Calculated properties

DFT-r2SCAN predicts that NaO4RbRu [Pnna] has a mass loss as O2 in the first decomposition step of 2.0 %.
DFT-r2SCAN gives BaGaN2Ti5 [P-1] a calculated density of 4.80 g/cc, a decomposition energy (negative if stable) of 91 meV/atom, a cohesion energy of 5.26 eV atom⁻¹ and a DOS(E_F) of 0.60 per eV per atom.
DFT-r2SCAN gives Li8LuScTi4Te13 [P3m1] (remark: the magnetic order is undecided) a maximum local magnetic moment of 1.02 Bohr magnetons, a net magnetization of 0.04 T and an absolute value of the spin polarization at E_F of 47 %.
DFT-r2SCAN predicts that NaMgIrH6 [P-43m] has a calculated density of 5.04 g/cc, a decomposition energy (negative if stable) of -45 meV/atom and a cohesion energy of 3.13 eV atom⁻¹.
r²SCAN+rVV10 predicts that CaGeTe2 [Pm] has a shear modulus of 19 GPa and a Young's modulus of 49 GPa.
DFT-r2SCAN gives Ga2Mg2O3 [P21/m] a ΔH_f of -2.2 eV atom⁻¹.
r²SCAN+rVV10 predicts that C69N4 [R3] has a mean atomic volume of 9 Å3/atom.
DFT-r2SCAN gives Y2ScBi2Te [P63/mmc] a ΔH_f of -1.2 eV atom⁻¹.